Computed values

## nitrogen substituting for oxygen in amorphous indium gallium zinc oxide (In:Ga:Zn = 2:1:1), charge +1, as N bonded to an O, with O bonded to In at 2.02 Å, Zn at 2.15 Å, and N bonded to Zn at 1.94 Å, Zn at 1.98 Å, In at 2.18 Å
r²SCAN results
remark: a learned potential made the glass; the holes would rather be in the valence band
O-N bond length: 1.519 angstrom
wavenumber of the highest harmonic normal mode of the defect in a frozen host: 790 cm^-1
Bader effective charge of that O: -0.85 e
Bader effective charge of that N: -0.89 e

## substitutional nitrogen impurity (N_O) in amorphous InGaZnO$_4$ prepared by melt quenching at 3 K/ps, charge +1, as N bonded to an O, with O bonded to In at 2.12 Å, In at 2.30 Å, and N bonded to Ga at 1.99 Å, Zn at 2.02 Å, In at 2.12 Å
r²SCAN results
remark: a learned potential made the glass
O-N bond length: 1.545 angstrom
wavenumber of the highest harmonic normal mode of the defect in a frozen host: 760 cm^-1
Bader effective charge of that O: -0.89 e
Bader effective charge of that N: -0.91 e